DFT results

CaAlIn in #139 / PET-OMat-S (machine-learned potential) / bulk modulus K 40 GPa
Ra4AsP3H4 in #160 / PET-MAD-S 1.6 (machine-learned potential) / bulk modulus K 31 GPa
TiNi2 in #227 / PET-OMat-S (machine-learned potential) / bulk modulus K 183 GPa
MoPtNi2 in #119 / MACE-MPA-0 (machine-learned potential) / bulk modulus K 272 GPa
Rb3KI8 in #8 / PET-OMAD-S (machine-learned potential) / bulk modulus K 8 GPa
HfTa2Mo3C6 in #123 / DFT (PBEsol) / bulk modulus K 332 GPa
Ca2CdWO6 in #146 / PET-OMat-S (machine-learned potential) / bulk modulus K 106 GPa
KCa2InCl6 in #146 / PET-MAD-S 1.6 (machine-learned potential) / bulk modulus K 24 GPa
Nb4MoSi in Cmmm / HSE06 hybrid DFT / bulk modulus K 202 GPa
MgY2ScP in P4/mmm / HSE06 hybrid DFT / bulk modulus K 61 GPa
Ga3AlP3N in #6 / DFT (PBEsol) / bulk modulus K 100 GPa
Sn4Si5Ge in #44 / SevenNet-l3i5 (machine-learned potential) / bulk modulus K 59 GPa
Zr5Ru in #65 / DFT (PBEsol) / bulk modulus K 112 GPa
Mg5PdSn in #123 / SG4 / bulk modulus K 55 GPa
Ba2RuRhGe2 in #115 / PET-OMat-S (machine-learned potential) / bulk modulus K 41 GPa
Ta2MoSi2 in #127 / DFT (PBEsol) / bulk modulus K 230 GPa
TiNi5 in #65 / SevenNet-l3i5 (machine-learned potential) / bulk modulus K 184 GPa
TaTi3C2N2 in #187 / PET-OMat-S (machine-learned potential) / bulk modulus K 244 GPa
AgGaSnS4 in I-4 / DFT (PBEsol) / bulk modulus K 34 GPa
Co3PdNi8 in #12 / PET-OMat-S (machine-learned potential) / bulk modulus K 189 GPa
Nb2Ru3Al in #65 / SevenNet-l3i5 (machine-learned potential) (remark: doubtful: it relaxed to a cell whose proportions differ from the given one's by over 8%) / bulk modulus K 238 GPa
V3S2 in I4/mmm / HSE06+D3(BJ) (remark: doubtful: it relaxed to a cell whose proportions differ from the given one's by over 8%) / bulk modulus K 142 GPa
Ga4PAs2Sb in #82 / DFT (PBEsol) / bulk modulus K 67 GPa
MgCd2Ge3As6 in #5 / PET-OMat-S (machine-learned potential) / bulk modulus K 49 GPa
Ga3AlPSb3 in #8 / PET-OMat-S (machine-learned potential) / bulk modulus K 51 GPa
BiTeO in #139 / DFT (PBEsol) / bulk modulus K 70 GPa
HfLi2 in #191 / PET-MAD-S 1.6 (machine-learned potential) / bulk modulus K 51 GPa
V4GaPb in #123 / DFT (PBEsol) / bulk modulus K 155 GPa
MgHf2C in #166 / PET-OMAD-S (machine-learned potential) / bulk modulus K 91 GPa
LaY2Sn in P4mm / r2SCAN meta-GGA / bulk modulus K 49 GPa
Pt4GaAl3 in P4/mmm / DFT (PBEsol) / bulk modulus K 200 GPa
Ge2BO3Br in P321 / PET-OMAD-S (machine-learned potential) / bulk modulus K 43 GPa